Crystal & Symmetry & Functional & Remark & Highest Γ-point phonon frequency [cm-1] \\
\hline
InGa2Al2As5 & I-4m2, tetragonal & DFT (PBEsol) & without LO-TO splitting & 374 \\
GdNiSi & P4/nmm, tetragonal & PET-OMat-S (machine-learned potential) & without LO-TO splitting & 313 \\
ordered NiGe0.5Si0.5 & Pmm2, orthorhombic & DFT (PBEsol) & without LO-TO splitting & 369 \\
ScIn2AlN4 & Cm, monoclinic & PET-OMAD-S+D3(BJ) (machine-learned potential) & without LO-TO splitting & 656 \\
Ta2NbGe6 & C222, orthorhombic & SevenNet-0 (machine-learned potential) & without LO-TO splitting & 222 \\
Sn2ZnO3 & P21/m, monoclinic & r2SCAN+D3(BJ) & without LO-TO splitting & 574 \\
Bi2Sb2STe5 & Cm, monoclinic & DFT (PBEsol) & without LO-TO splitting & 212 \\
ordered W0.5Mo0.5Si2 & Imma, orthorhombic & SevenNet-0 (machine-learned potential) & without LO-TO splitting & 359 \\
CoPdNi & P3m1, trigonal & EAM (force field) & without LO-TO splitting & 263 \\
CdZn4Se3Te2 & R3m, rhombohedral & Stillinger-Weber (force field) & without LO-TO splitting & 320 \\
SrCoNiAs2 & I-4m2 & SevenNet-l3i5 (machine-learned potential) & without LO-TO splitting & 210 \\
Sb2STe2 & C2/m, monoclinic & PET-MAD-S 1.6+D3(BJ) (machine-learned potential) & without LO-TO splitting & 236 \\
Ga4AlPAs4 & Imm2 & MACE-MPA-0 (machine-learned potential) & without LO-TO splitting & 389 \\
MoGeSi & I4mm & PET-OMat-S (machine-learned potential) & without LO-TO splitting & 336 \\
ScInAlN3 & P3m1, trigonal & DFT (PBEsol) & without LO-TO splitting & 663 \\
CoAgAl & P3m1, trigonal & DFT (PBE) & without LO-TO splitting & 303 \\
Y3C2Br & P-3m1, trigonal & PET-OMat-S (machine-learned potential) & without LO-TO splitting & 514 \\
NbReSi4 & C2/m, monoclinic & PET-OMat-S (machine-learned potential) & without LO-TO splitting & 418 \\
TiNbGeSi3 & C2, monoclinic & PET-OMAD-S (machine-learned potential) & without LO-TO splitting & 390 \\
SnSi3CGe3 & Cm, monoclinic & SevenNet-0 (machine-learned potential) & without LO-TO splitting & 645 \\
CdHg2ZnS4 & Cm & Stillinger-Weber (force field) & without LO-TO splitting & 423 \\
ordered InP0.5Sb0.5 & R-3m, rhombohedral & SevenNet-l3i5 (machine-learned potential) & without LO-TO splitting & 157 \\
ordered Zr0.2Ti0.8N & Immm, orthorhombic & PET-MAD-S 1.6 (machine-learned potential) & without LO-TO splitting & 586 \\
MgZn4S4Se & R3m, rhombohedral & DFT (PBEsol) & without LO-TO splitting & 387 \\